Computed values

Formula  Symmetry  Case  Theory  Charge-state -3 formation energy (EF at the VB maximum) [eV]
BaAl2Te4  P4/nbm  Te on Al's site, site 2d at 0.75 0.25 0.5, in the growth that favours it most  r²SCAN+rVV10 with HSE06 band edges  7.48